Calculated properties

hydroxylated monoclinic HfO2(-111), with 2.3 terminal OH and 2.3 bridging OH per nm², reaction O-H* + InMe3 → O-InMe2* + CH4 (first ligand exchange), 1.31 nm² cell; r²SCAN+rVV10 (remark: this method missed its lab check on barriers); ΔE‡ (from the adsorbed state) 0.69 eV; apparent activation energy (TS relative to the separated reactants) -0.74 eV; E_b,rev referenced to the adsorbed products 1.39 eV; max(E_j − E_i) over all states i and later states j of the reaction path, including the desorbed state 0.69 eV
OH-terminated α-Al2O3(0001) with a bridging-OH coverage of 15.3 per nm², reaction O-H* + VO(OiPr)3 → O-VO(OiPr)2* + iPrOH (first ligand exchange), cell cross-section 1.37 nm² parallel to the surface; ωB97M-V//r²SCAN+rVV10 (remark: r2SCAN+rVV10 missed its lab check on barriers); ΔE‡ (from the adsorbed state) 1.31 eV; apparent activation energy (TS relative to the separated reactants) -0.31 eV; E_b,rev referenced to the adsorbed products 0.63 eV; max(E_j − E_i) over all states i and later states j of the reaction path, including the desorbed state 1.31 eV
α-cristobalite SiO2(101) surface with 4.9 single silanol groups/nm², reaction O-SiMe2(OMe)* + H2O → O-SiMe2(OH)* + MeOH (co-reactant's ligand exchange; following O-H* + SiMe2(OMe)2 → O-SiMe2(OMe)* + MeOH; the grafted Si is bonded to one O of the surface), calculated in a cell of 1.63 square nanometers; RPBE//r²SCAN+rVV10 (remark: r2SCAN+rVV10 missed its lab check on barriers; a higher saddle may lie on the way); intrinsic activation energy (adsorbed state to transition state) 1.62 eV; ΔE‡ relative to separated reactants 1.20 eV; reverse activation barrier E_a,r with respect to the adsorbed products 1.62 eV
WO3 in non-crystalline form, reaction W-O + NH3 → W-NH2 + H-O of one molecule with one W-O bond, bond with the minimum transition-state energy among those sampled; rev-vdW-DF2 on r²SCAN+rVV10 geometries (remark: barely checked against measurements; a learned potential made the glass; its cells are open ones, with large voids; probably about 0.2 eV too low, to judge by coupled cluster on molecules; the search is unsure in glasses with a metal); E_a (from the molecule's lowest state next to the bond) 1.08 eV
OH-functionalized Si(100)-(2×1) with one OH/H pair on each dimer, identically oriented throughout the row, reaction O-H* + Si2Cl6 → O-Si(SiCl3)Cl2* + HCl (first ligand exchange; SiCl3 = trichlorosilyl), calculated in a cell of 1.18 square nanometers; r²SCAN+rVV10 (remark: this method missed its lab check on barriers; a higher saddle may lie on the way; a lower path may exist); intrinsic activation energy (adsorbed state to transition state) 0.52 eV; ΔE‡ relative to separated reactants -0.13 eV; reverse activation barrier E_a,r with respect to the adsorbed products 0.66 eV; overall barrier E_b (biggest climb from any state to a downstream state, up to and including desorption) 0.52 eV
Ge(100)-(2×1), with one OH and one H on each dimer, and every OH on the same side of the row, reaction O-H* + Si2Cl6 → O-Si(SiCl3)Cl2* + HCl (first ligand exchange; SiCl3 = trichlorosilyl), 1.28 nm² cell; RPBE//r²SCAN+rVV10 (remark: r2SCAN+rVV10 missed its lab check on barriers; a barrierless path may exist; a lower path may exist); activation energy (largest minimum-to-saddle rise) 0.48 eV; apparent activation energy (TS relative to the separated reactants) 1.14 eV; E_a,rev (largest minimum-to-saddle rise) 0.66 eV; max(E_j − E_i) over all states i and later states j of the reaction path, including the desorbed state 1.14 eV
H-terminated Ge(001)-(2×1) except at the reaction site, reaction SnCl4(g) → SnCl3* + Cl* (dissociative adsorption; SnCl3 goes to the Sn atom and Cl to the Ge atom) at neighbouring atoms of two dimers in one row (bare Ge and bare Sn), cell cross-section 2.56 nm² parallel to the surface; r²SCAN+rVV10 (remark: this method missed its lab check on barriers; no saddle was found); E_a (relative to the path's starting point) 0.00 eV
clean GaSb (110), reaction Ga(CH3)3(g) → Ga(CH3)2* + CH3* (dissociative adsorption; Ga(CH3)2 goes to the Sb atom and CH3 to the Ga atom) at two bonded surface atoms (bare Ga and bare Sb), cell cross-section 1.58 nm² parallel to the surface; HSE06-D3(BJ)//r²SCAN+rVV10 (remark: r2SCAN+rVV10 missed its lab check on barriers); ΔE‡ (from the adsorbed state) 0.24 eV; apparent activation energy (TS relative to the separated reactants) -0.82 eV; activation energy for the back reaction 0.68 eV; overall barrier height, largest energy difference between any state and a later, higher one 0.24 eV
β-Si3N4(0001) surface with 6.0 F atoms and 6.0 NH groups per nm², etch step H(g) → H (on the site's own Si), with the surface's N-Si parted (the first reaction of H• near the Si-N back bond (to *NH) of (*N)2(*NH)SiF), computational cell spanning 1.50 nm² in the surface plane; HSE06-D3(BJ)//r²SCAN+rVV10 with a CCSD(T) cluster correction (remark: this method missed its lab check on barriers; a lower path may exist; another bond may react more easily; semilocal DFT tends to lower or remove radicals' barriers; the saddle may be that of another motion); barrier height ΔE‡ above the adsorbed pre-reaction complex 1.85 eV; E(TS) − E(separated reactants) 1.83 eV; energy barrier for the reverse reaction 0.42 eV; ΔE‡_overall (maximum of E_j − E_i with state j after state i) 1.85 eV
chlorine-passivated Si0.5Ge0.5(100)-2×1 surface with a single Cl bonded to every dimer atom, etch step H(g) → H (on the site's neighbour Si), with none of the surface's bonds parted (the first reaction of H• near the Si-Si back bond of (*Si)2SiCl2; once the site has reacted with 1 Cl2), near the site: one Si that starts bonded to Si at 2.33, Si at 2.35, Si at 2.35 and Ge at 2.41 Å, 1.22 nm² cell; HSE06-D3(BJ)//r²SCAN+rVV10 with a ωB97M-V cluster correction (remark: r2SCAN+rVV10 missed its lab check on barriers; another bond may react more easily; includes the strain of a crowded layer; one random arrangement of the alloy; semilocal DFT tends to lower or remove radicals' barriers; the saddle may be that of another motion); barrier height ΔE‡ above the adsorbed pre-reaction complex 0.18 eV; E(TS) − E(separated reactants) 0.15 eV; ΔE‡_overall (maximum of E_j − E_i with state j after state i) 0.18 eV
H-terminated Ge(001)-(2×1) except at the reaction site, reaction SiH2Cl2(g) → SiH2Cl* + Cl* (dissociative adsorption; SiH2Cl goes to the Ge atom and Cl to the Ga atom) at the two atoms of one dimer (bare Ge and bare Ga), cell cross-section 2.56 nm² parallel to the surface; HSE06-D3(BJ)//r²SCAN+rVV10 with a ωB97M-V cluster correction (remark: r2SCAN+rVV10 missed its lab check on barriers); ΔE‡ (from the adsorbed state) 0.79 eV; apparent activation energy (TS relative to the separated reactants) 0.13 eV; overall barrier height, largest energy difference between any state and a later, higher one 0.79 eV
amorphous Si2N2O terminated with 1.7 NH2, 3.4 OH and 3.4 NH groups per nm², etch step (*NH)(*O)Si(OH)2 + H2O(g) → (*NH)Si(OH)3 + *OH (H2O breaking the Si-O back bond, with a neighbouring group of the surface as the proton's relay; once the site has reacted with 1 H2O), initial d(Si-O) = 1.62, 1.63, 1.66 Å and d(Si-N) = 1.71 Å at the reacting Si, 1.66 Å bond broken, cell area 1.18 nm²; rev-vdW-DF2//r²SCAN+rVV10 (remark: r2SCAN+rVV10 missed its lab check on barriers; its edge-sharing tetrahedra may be unusually reactive; one patch of a glass that a learned potential made; one site of one small amorphous model; the surface is metastable, as it has a lower form); barrier height ΔE‡ above the adsorbed pre-reaction complex 1.96 eV; E(TS) − E(separated reactants) 1.24 eV; energy barrier for the reverse reaction 0.89 eV
bare (10-10)-oriented AlN substrate, etch step *AlCl + Cl2(g) → *AlCl-Cl + Cl (on 1 Al), where Cl is shared with Al (Cl2 splitting its Cl-Cl bond; once the site has reacted with 1 Cl2), computational cell spanning 0.93 nm² in the surface plane; HSE06-D3(BJ)//r²SCAN+rVV10 (remark: not checked against measurements; a higher saddle may lie on the way; a lower path may exist; a spin crossing wasn't calculated; its electronic state is in doubt; the saddle covers only a later part of the step); ΔE‡ relative to the initial state of the path 0.06 eV; E(TS) − E(separated reactants) -2.90 eV
bare (110)-oriented GaAs substrate, etch step *Ga + *AsH2 + HBr(g) → *Ga-Br + AsH3(g) (HBr turning AsH2 into AsH3; once the site has reacted with 2 HBr), computational cell spanning 1.35 nm² in the surface plane; RPBE//r²SCAN+rVV10 (remark: not checked against measurements; the barrier may be largely the molecule's release from another site); barrier height ΔE‡ above the adsorbed pre-reaction complex 0.32 eV; E(TS) − E(separated reactants) 0.25 eV; reverse activation barrier with respect to the adsorbed final state 0.79 eV
GaN(10-10) with each surface Ga terminated by one F and each surface N by one H, etch step *GaF + *N + HF(g) + HF(g) → *GaF-F + *N-H + HF(g) (HF splitting its H-F bond over GaF and N, with a second HF as the proton's relay), computational cell spanning 0.99 nm² in the surface plane; HSE06-D3(BJ)//r²SCAN+rVV10 (remark: not checked against measurements; a higher saddle may lie on the way; a lower path may exist; the molecule first splits at other atoms; the saddle covers only a later part of the step); barrier height ΔE‡ above the adsorbed pre-reaction complex 2.16 eV; E(TS) − E(separated reactants) 1.20 eV
carbon-doped oxide (SiCOH) with one CH3 per Si (amorphous Si22C22O33H66 model), reaction Si-CH3 + HBr → Si-Br + CH4 of one molecule with one Si-CH3 bond, bond with the minimum transition-state energy among those sampled; r²SCAN on r²SCAN+rVV10 geometries (remark: barely checked against measurements; the glass is a bond-switching model; probably about 0.2 eV too low, to judge by coupled cluster on molecules); E_a (from the molecule's lowest state next to the bond) 1.32 eV
GaF3(01-12), fivefold site, ligand transfer F* + BBr3 → Br* + BFBr2, which hands Br to a top Ga atom (originally bonded to 5 F), simulation cell with a 2.01 nm² cross-section parallel to the surface; RPBE//r²SCAN+rVV10 (remark: r2SCAN+rVV10 missed its lab check on barriers; a lower path may exist; the saddle may be that of another motion); barrier height measured from the adsorbed state 0.04 eV; energy of the transition state relative to the isolated reactants 0.11 eV; reverse barrier height referenced to the adsorbed products -0.03 eV
Si0.75Ge0.25(001) 2×1 surface with spectator H adatoms away from the reaction site, its in-plane lattice fixed to that of Si (−1.0% strain), reaction Cl* + H* → HCl(g) (recombinative desorption) at neighbouring atoms of two dimers in one row (Si-Cl and Ge-H), cell cross-section 2.36 nm² parallel to the surface; r²SCAN+rVV10 (remark: this method missed its lab check on barriers; a lower path may exist; one random arrangement of the alloy; the saddle may be that of another motion); activation barrier 2.81 eV; E_b,rev referenced to the adsorbed products 0.10 eV; max(E_j − E_i) over all states i and later states j of the reaction path, including the desorbed state 2.91 eV
otherwise clean (110)-oriented InP surface, reaction AsH2C(CH3)3(g) + Cl* → AsHC(CH3)3* + HCl(g) (exchange with a surface group; the molecule's H atom bonds to the surface group's Cl atom, and the rest of the molecule stays on the surface) at a surface In atom, H adsorbed on a neighbouring P atom, 1.47 nm² slab cell; rev-vdW-DF2//r²SCAN+rVV10 (remark: not checked against measurements; no saddle was found); ΔE‡ (from the adsorbed state) 1.51 eV